Calculated properties

* HfZrVN3 in Imm2: PBEsol net magnetic moment 0.20 μB per atom
* TaSi2 in P3212, Cu substituting for Ta, 1 in 9: r2SCAN+rVV10 substitution energy 3.44 eV
* MnSb2S4 in P-1: r2SCAN+rVV10 (remark: not the ground state) largest spin moment on one atom 4.451 μB
* Mg-Au-In compound Mg$_{12}$AuIn$_3$ in P4/mmm, #123: optB88-vdW density of states within about 0.4 eV of the Fermi level 0.425 states/eV per atom
* Ti$_5$Ge$_2$Si in Fmmm, #69, neutral Si-on-Ge antisite, 32 atoms per supercell: PBEsol density of states within about 0.4 eV of the Fermi level 1.040 states/eV per atom
* CaSb$_2$F$_{12}$ in P$\bar{1}$, #2, freestanding sheet, 2L: r2SCAN+rVV10 ionization potential 11.30 eV
* hafnium titanium niobium silicide HfTiNbSi$_6$ in Cm, #8: PBEsol density of states within about 0.4 eV of the Fermi level 0.597 states/eV per atom
* tin niobium molybdenum sulfide SnNb$_2$MoS$_8$ in P3m1, #156, neutral vacancy on the S sublattice (site 7 of 8), 36 atoms per supercell: PBEsol+DMFT largest lasting moment of a d shell in the paramagnet 0.461 μB, largest instantaneous moment of a d shell 1.820 μB
* strontium zirconium aluminum oxide Sr$_2$ZrAlO$_6$ in Fm$\bar{3}$m, #225, neutral Sr-on-Zr antisite, 40 atoms per supercell: PBEsol density of states within about 0.4 eV of the Fermi level 0.670 states/eV per atom
* Pb5STe4 in R-3m: LDA hole mass (harmonic mean over directions) 0.110 m_e
* HCdOF(010) surface in Pmn2$_1$, #31, film 11.0 angstroms in thickness: PBEsol surface energy 0.33 J/m²
* Mg3Y3AgZn2 in P-62m, (10-10) surface, 6.5 Å film: HSE06 theoretical band gap 0.00 eV
* Sc-Pt-Au compound Sc$_3$Pt$_2$Au in P4/mmm, #123, Cu dopant on a Pt site, substitution level 1/8: r2SCAN+SOC (remark: doubtful: it includes the strain energy of another functional's geometry) substitution energy 1.76 eV
* ordered Cd$_{0.25}$Hg$_{0.5}$Zn$_{0.25}$Te in P$\bar{4}$m2, #115, neutral Hg-on-Zn antisite, 32-atom supercell, referenced to the pure elements: r2SCAN formation energy 0.68 eV
* ordered Ge$_{0.5}$Si$_{0.5}$O$_2$ in Pmmm, #47, neutral vacancy on the O sublattice (next to 3 Si), 48-atom supercell, referenced to the pure elements: r2SCAN formation energy 6.88 eV
* GeP in P-3m1, sheet, 3 layers: rev-vdW-DF2 cleavage energy 0.42 J/m²
* Mg-Sc-Sn compound Mg$_2$ScSn in P4/mmm, #123, neutral Sc-on-Sn antisite, 32-atom supercell, referenced to the pure elements: vdW-DF3-opt2 (remark: doubtful: it includes the strain energy of another functional's geometry) formation energy 2.44 eV
* tantalum germanide Ta$_2$Ge in I4/mcm, #140, (101) face, film 10.0 angstroms in thickness: HSE06 (remark: doubtful: it includes the strain energy of another functional's geometry) surface energy 2.30 J/m²
* orthorhombic SiSe$_2$, Ir dopant on a Si site, substitution level 1/12: HSE06+D3(BJ) substitution energy 2.92 eV
* Pt-Cu-Zn compound Pt$_5$Cu$_6$Zn in Immm, #71, (001) face, film 5.7 angstroms in thickness: r2SCAN+D3(BJ)+SOC work function 5.17 eV
* RbAg3Se2 in P-3m1: HSE06 formation energy -0.53 eV per atom
* NbWTi2C4 in R-3m, neutral W-on-Nb antisite, 32-atom cell: PBEsol density of states within about 0.4 eV of the Fermi level 0.342 states/eV per atom
* Ca$_5$P$_3$H in P6$_3$/mcm, #193, neutral vacancy on the H sublattice, 36 atoms per supercell: LDA theoretical gap between filled and empty levels 0.000 eV
* ordered Sn$_{0.0625}$Ge$_{0.75}$Si$_{0.1875}$ in P3m1, #156, As dopant on a Si site (site 2 of 3), substitution level 1/9: PBEsol (remark: doubtful) net spin moment of the cell 0.378 μB, largest spin moment on one atom 0.031 μB
* Ti-Rh-Al compound Ti$_4$RhAl$_3$ in P1, #1: HSE03 theoretical band gap 0.00 eV
* VPd3 in Pm-3m: r2SCAN density of states within about 0.4 eV of the Fermi level 1.090 states/eV per atom, spin polarisation near the Fermi level 68.56 %, largest spin moment on one atom 1.781 μB
* Ge4SSe3 in Pm, P substituting for S (site 1 of 2), 1 in 4: LDA (remark: doubtful: it includes the strain energy of another functional's geometry) substitution energy 1.54 eV
* CsSnSb in C2/m, neutral Sb vacancy, 36-atom cell: PBEsol density of states within about 0.4 eV of the Fermi level 0.226 states/eV per atom
* Zr-Ru-Ni-In compound ZrRuNiIn in F$\bar{4}$3m, #216: PBEsol lowest optical phonon at the zone centre (negative if imaginary) 152.3 cm⁻¹
* Nb-Mo-In compound Nb$_{14}$MoIn in P4/mmm, #123: r2SCAN-L density of states within about 0.4 eV of the Fermi level 1.104 states/eV per atom
* CuC$_4$N$_6$ in P4$_2$/mnm, #136: r2SCAN+rVV10 onset of strong absorption (10 per μm) 4.885 eV, reflectance at 589 nm 9.045 %, refractive index at 589 nm 1.860, extinction coefficient at 589 nm 0.014, refractive index at 193 nm 1.669, extinction coefficient at 193 nm 1.597
* BaSrZnAl in R3m, (11-20) surface, 6.7 Å film: r2SCAN+SOC work function 2.84 eV